First-principles data

1. hexagonal MoVS4 [P-6m2], As-on-S substitution (As_{S}) (next to 3 V), with 25% arsenic: MS2 density of states within about 0.4 eV of the Fermi level 0.360 states/eV per atom, spin polarisation near the Fermi level 32.55 %, net spin moment of the cell 0.674 μB, largest spin moment on one atom 0.661 μB
2. triclinic PbC2O4 [P-1], nanosheet, layer number N = 1: rev-vdW-DF2 electron affinity 3.07 eV